formula, space group, method, heat of formation [eV atom⁻¹]
YBi3Fe4O12, Pm, r2SCAN+U, -1.83
Cs2TlScBr6, Fm-3m, r2SCAN+rVV10, -1.82
orthorhombic cesium lead oxide (Cs4PbO4), "Cmcm, no. 63", r2SCAN, -1.27
trigonal yttrium copper selenide (YCuSe2), "P3m1, no. 156", r2SCAN+rVV10, -1.42